compound; symmetry; system; functional; remark; mean outward shift of the defect site's first shell of neighbours [Å]; largest shift of a host atom [Å]
AuNi4Y2As3; P-4m2, tetragonal; neutral Y-on-Ni antisite defect (Y_Ni) (site 1 of 3), 30-atom cell; r2SCAN; -; 0.263; 0.265
Al7P4Sb3; R3; neutral Al vacancy (site 1 of 3), 42-atom cell; r2SCAN; -; 0.059; 0.268
AlSc6Mg5; Cmmm, orthorhombic; neutral Sc vacancy (V_Sc) (next to 1 Al, 7 Mg and 6 Sc), 36-atom cell; r2SCAN; -; -0.052; 0.346
BaIr2BP; I4mm; neutral B-on-P antisite, 25-atom cell; r2SCAN; -; -0.004; 0.066
AlMg5Ca6; C2/m, monoclinic; neutral Mg vacancy (V_Mg) (site 3 of 3), 24-atom cell; r2SCAN; -; 0.006; 0.158
BiSn2LiSe4; P2/m, monoclinic; neutral Bi-on-Li antisite defect (Bi_Li), 32-atom cell; r2SCAN; -; 0.057; 0.115
HMnCl3; P-1, triclinic; neutral Mn vacancy (V_Mn), 30-atom cell; r²SCAN+rVV10; not the ground state; 0.103; 1.147
GaAl3As4; R3m; neutral As vacancy (site 6 of 8), 48-atom cell; r2SCAN; -; -0.257; 0.435
MoCuAl4; I4/mmm; neutral Mo vacancy, 24-atom cell; r2SCAN; -; -0.046; 0.080
BaZn2Bi2; I4/mmm; neutral Bi vacancy, 25-atom cell; r2SCAN; -; 0.059; 0.167
Zr6ScN8; Fm-3m, cubic; neutral N vacancy (V_N) (6-fold site), 30-atom cell; r2SCAN; -; 0.056; 0.064
Al2InP2As; Cm, monoclinic; neutral Al vacancy (V_Al) (next to 2 As and 2 P), 36-atom cell; r2SCAN; -; -0.042; 0.151
Al2NiPd3Zr2; P3m1, trigonal; neutral Ni vacancy (V_Ni), 32-atom cell; r2SCAN; -; 0.012; 0.058
ordered ZnS0.125Se0.875; Cm, monoclinic; neutral Se vacancy (V_Se) (site 5 of 5), 32-atom cell; r2SCAN; -; -0.233; 0.749
Ni3TiSi4; Pmc2_1, orthorhombic; neutral Ni vacancy (V_Ni) (8-fold site), 32-atom cell; r2SCAN; -; -0.064; 0.098
MoNb2TaS8; Cm, monoclinic; neutral Ta-on-Nb antisite defect (Ta_Nb) (site 2 of 2), 24-atom cell; r²SCAN+D3(BJ); -; -0.008; 0.009
SnBr2 (tin(II) bromide); P6_3/m, hexagonal; neutral Sn-on-Br antisite defect (Sn_Br) (2-fold site), 36-atom cell; r²SCAN+rVV10; -; 0.058; 0.523
Mg2Zr3Pd3; P63/mcm; neutral Zr-on-Mg antisite, 32-atom cell; r2SCAN; -; 0.004; 0.076
ScZrRuGa; P4mm; neutral Zr-on-Ga antisite, 32-atom cell; r2SCAN; -; -0.001; 0.169
Pt2TaSSe5; Cm, monoclinic; neutral Se vacancy (V_Se) (site 1 of 5), 36-atom cell; r²SCAN+D3(BJ); -; 0.034; 0.823
V2Rh9Al; P4/mmm; neutral V vacancy, 48-atom cell; r2SCAN; -; 0.005; 0.057
CrIrSc2O8; Cmmm, orthorhombic; neutral O vacancy (V_O) (next to 1 Ir and 2 Sc), 24-atom cell; r2SCAN; doubtful; 0.189; 0.221
TiLa2MgO6; C2/m, monoclinic; neutral Mg-on-La antisite defect (Mg_La), 30-atom cell; HSE06; -; -0.286; 0.373
Al5In2As5Sb2; Cm, monoclinic; neutral In-on-Al antisite defect (In_Al) (site 2 of 5), 42-atom cell; r2SCAN; -; 0.132; 0.137
Al5Co; I4/mcm, tetragonal; neutral Co-on-Al antisite defect (Co_Al) (9-fold site), 24-atom cell; r2SCAN; -; -0.096; 0.399
Zn4AuIr2; Cmmm, orthorhombic; neutral Zn vacancy (V_Zn) (11-fold site), 28-atom cell; r2SCAN; -; -0.039; 0.209
MgSc2TaN4; P2/m; neutral N vacancy (next to 2 Mg, 3 Sc and 1 Ta), 32-atom cell; r2SCAN; -; 0.070; 0.125
RhCu5; Cmmm; neutral Rh-on-Cu antisite (site 3 of 3), 36-atom cell; r2SCAN; -; 0.026; 0.061
InGa5P3As3; Pmm2; neutral P vacancy (next to 3 Ga and 1 In), 24-atom cell; r2SCAN; -; -0.165; 0.748
FeOBr (iron oxybromide); P2/c, monoclinic; neutral O vacancy (V_O), 24-atom cell; rVV10; -; 0.054; 0.255
Ga2Cu3NiHf2; P3m1, trigonal; neutral Cu-on-Ga antisite defect (Cu_Ga) (next to 6 Cu), 32-atom cell; r2SCAN; -; -0.020; 0.036
NiMnCaP2; I-4m2, tetragonal; neutral Ca vacancy (V_Ca), 25-atom cell; PBEsol; -; -0.004; 0.031